DFT results

Compound, Space group, System, Method, Result
orthorhombic Zn2Cd2S3Se, "Cmm2, orthorhombic", uniaxially strained by +2.4% along [010], r²SCAN, longest distance from Zn to its first shell of neighbours 2.473 Å; mean transverse strain -0.786 %
tetragonal PdRu4Si5, "P4/mmm, tetragonal", -, DFT-LDA, calculated band gap 0.00 eV